DFT (PBEsol) run on VRe3C2(10-13) in No. 194 finished: surface energy σ = 3.65 J/m^2
r2SCAN meta-GGA run on Ti2FeCo3Si2 in Pn-3m, (110) surface finished: surface energy σ = 2.40 J/m^2
r2SCAN meta-GGA run on CaSc2Hf2N5(2 0 1) in No. 12 finished: surface energy σ = 1.70 J/m^2
r2SCAN meta-GGA run on ThCr2Si2-type SmIr2Si2(1 0 4) finished: surface energy σ = 1.86 J/m^2